Calculated properties

Calculations on the C_3≡C• centre near the SiO2/diamond(111) interface (0.9 Å into the diamond from interface 2) with TASK (remark: one site in one model; shallow levels aren't counted) yield a stable charge with the Fermi level at the VBM of diamond of 0.00 e and a stable charge with the Fermi level at the CBM of diamond of -1 e.